trigonal K3U2ZrO9 [No. 156]
functional: r2SCAN+U shifted to the HSE06 gap
n(E ⊥ c) at 589 nm: 2.07
refractive index along the c axis at 589 nm: 2.08

monoclinic MnF4 [No. 14]
functional: r2SCAN+U+rVV10 shifted to the HSE06 gap
principal index of refraction at λ = 589 nm with vibration direction 38° from c: 1.72
refractive index n along [010] at λ = 589 nm: 1.77
RI at 589 nm (vibration direction 34° from a): 1.79

Rb2SrPaSe4 [P2/m]
functional: r2SCAN+rVV10 shifted to the HSE06 gap
principal index of refraction at λ = 589 nm with vibration direction 38° from c: 2.10
refractive index n along [010] at λ = 589 nm: 2.20
RI at 589 nm (vibration direction 20° from a): 2.23

triclinic C9H12N4O4S [No. 2]
functional: r2SCAN+rVV10 shifted to the HSE06 gap
RI at 589 nm (vibration direction 34° from a): 1.50
principal index of refraction at λ = 589 nm with vibration direction 43° from c: 1.91
refractive index at 589 nm for light polarized at 21° to b: 1.92

tetragonal Tl3Mn2Br2Cl5 [No. 139]
functional: r2SCAN+U+rVV10 shifted to the HSE06 gap
n(E ⊥ c) at 589 nm: 2.09
refractive index along the c axis at 589 nm: 2.11

TbHS [P-6m2]
functional: r2SCAN shifted to the HSE06 gap
n(E ⊥ c) at 589 nm: 2.78
refractive index along the c axis at 589 nm: 2.72

rhombohedral Tl3SbS3 [No. 160]
functional: r2SCAN+rVV10 shifted to the HSE06 gap
n(E ⊥ c) at 589 nm: 3.78
refractive index along the c axis at 589 nm: 3.51

triclinic SrIn2CrBr6 [No. 2]
functional: r2SCAN+U+rVV10 shifted to the HSE06 gap
principal index of refraction at λ = 589 nm with vibration direction 51° from c: 1.97
RI at 589 nm (vibration direction 38° from a): 2.01
refractive index at 589 nm for light polarized at 31° to b: 2.02

monoclinic NaGeNbO5 [No. 15]
functional: r2SCAN shifted to the HSE06 gap
refractive index at 589 nm normal to the bc plane: 1.95
refractive index n along [010] at λ = 589 nm: 1.95
refractive index along the c axis at 589 nm: 2.09

triclinic CaLaFeVO6 [No. 1]
functional: r2SCAN+U shifted to the HSE06 gap
principal index of refraction at λ = 589 nm with vibration direction 26° from c: 2.31
RI at 589 nm (vibration direction 18° from a): 2.37
refractive index at 589 nm for light polarized at 21° to b: 2.39

ZnCoTeO6 [P-31c]
functional: r2SCAN+U shifted to the HSE06 gap
n(E ⊥ c) at 589 nm: 2.66
refractive index along the c axis at 589 nm: 2.36

triclinic C24H20Cl2O2 [No. 2]
functional: r2SCAN+rVV10 shifted to the HSE06 gap
refractive index at 589 nm for light polarized at 31° to b: 1.69
RI at 589 nm (vibration direction 35° from a): 1.90
principal index of refraction at λ = 589 nm with vibration direction 16° from c: 2.03